| formula | space group | theory | remark | onset of direct absorption at 1 per μm [eV] | theoretical onset above band gap [eV] | onset of direct absorption at 10 per μm [eV] | direct absorption at 589 nm [per μm] | efficiency of an ideal solar cell 0.5 μm thick by direct absorption [%] |
|---|---|---|---|---|---|---|---|---|
| C10H11NO3S | P-1 | r2SCAN+rVV10 shifted to the HSE06 gap | - | 3.54 | 0.08 | 3.59 | 0.00 | 1.1 |
| RaPbSi2O6 | Cmcm | r2SCAN shifted to the HSE06 gap | - | 5.80 | 0.73 | 5.92 | 0.00 | 0.0 |
| Ba3CdPu2O9 | P-3m1 | r2SCAN shifted to the HSE06 gap | - | 3.07 | 0.04 | 3.90 | 0.00 | 2.3 |
| O3-NaRhO2 | R-3m | r2SCAN shifted to the HSE06 gap | - | 3.34 | 0.12 | 3.92 | 0.00 | 1.9 |
| KNiCl3 | P63/mmc | r2SCAN+U shifted to the HSE06 gap | - | 4.51 | 0.13 | 4.66 | 0.00 | 0.0 |
| Ba2HfO2S2 | I4/mmm | r2SCAN shifted to the HSE06 gap | - | 3.66 | 0.03 | 4.22 | 0.00 | 0.6 |
| Ba3Sb2(PO4)4 | C2/c | r2SCAN shifted to the HSE06 gap | - | 5.56 | 0.09 | 5.76 | 0.00 | 0.0 |
| Ca2SiF8 | C2/m | r2SCAN shifted to the HSE06 gap | - | 9.77 | 0.20 | 10.92 | 0.00 | 0.0 |
| Tl3Mn2SnF9 | P-3m1 | r2SCAN+U shifted to the HSE06 gap | - | 3.36 | 0.10 | 3.78 | 0.00 | 1.8 |
| FrTlCl2 | R-3m | r2SCAN+rVV10 shifted to the HSE06 gap | - | 4.64 | 0.44 | 5.17 | 0.00 | 0.0 |
| LaGaZrO5 | C2/c | r2SCAN shifted to the HSE06 gap | - | 6.01 | 0.15 | 6.42 | 0.00 | 0.0 |
| titanite (CaTiSiO5) | C2/c | r2SCAN shifted to the HSE06 gap | - | 4.79 | 0.10 | 4.96 | 0.00 | 0.0 |
| TlAc(PO4)2 | R-3 | r2SCAN shifted to the HSE06 gap | - | 4.85 | 0.31 | 5.09 | 0.00 | 0.0 |
| SrNi2V2O8·2H2O | C2/m | r2SCAN+U shifted to the HSE06 gap | - | 4.37 | 0.11 | 4.55 | 0.00 | 0.0 |
| Pr3SiN3Se2 | R-3 | r2SCAN shifted to the HSE06 gap | 4f levels left out | 3.12 | 0.14 | 3.57 | 0.00 | 3.5 |
| Cs2LiCaBr5 | Cmc21 | r2SCAN+rVV10 shifted to the HSE06 gap | - | 5.73 | 0.19 | 6.49 | 0.00 | 0.0 |